Computed values

We ran DFT (r2SCAN) on interstitial C in Mn4Si7 [P-4c2] and found that its volume change on inserting one C atom is 8.9 Å³ and its total magnetic moment of the cell with one extra C atom relative to the pristine cell is 2 μB.
When C at an interstitial site (C_{i}) in ScSi3 (scandium silicide) [Cmcm, orthorhombic] is calculated with DFT (r2SCAN) (remark: with one Si atom pushed out of its site), the volume change on inserting one C atom is 0.0 Å³.
When C at an interstitial site (C_{i}) in PtSi64 (platinum silicide) [R-3m, rhombohedral] is calculated with DFT (r2SCAN), the volume change on inserting one C atom is 8.6 Å³ and the total magnetic moment of the cell with one extra C atom relative to the pristine cell is 0.00 μB.
When C at an interstitial site (C_{i}) in H-type La2Si2O7 is calculated with DFT (r2SCAN), the volume change on inserting one C atom is 11.6 Å³ and the total magnetic moment of the cell with one extra C atom relative to the pristine cell is 0.00 μB.
When interstitial C in ScHf3N4 [Pm-3m] is calculated with DFT (r2SCAN) (remark: with one N atom pushed out of its site), the volume change on inserting one C atom is 12.7 Å³.
We ran DFT (r2SCAN) on C at an interstitial site (C_{i}) in CaNbB4 (calcium niobium boride) [P6/mmm, hexagonal] and found that its volume change on inserting one C atom is 11.8 Å³ and its total magnetic moment of the cell with one extra C atom relative to the pristine cell is 0.00 μB.
We ran r2SCAN+rVV10 on C at an interstitial site (C_{i}) in ordered ZnTe0.25Se0.75 [R3m, rhombohedral] and found that its volume change on inserting one C atom is 7.0 Å³ and its total magnetic moment of the cell with one extra C atom relative to the pristine cell is 0.00 μB.
We ran DFT (r2SCAN) on interstitial C in Sr3W2O9 [C2/c] and found that its volume change on inserting one C atom is 21.3 Å³ and its total magnetic moment of the cell with one extra C atom relative to the pristine cell is 2 μB.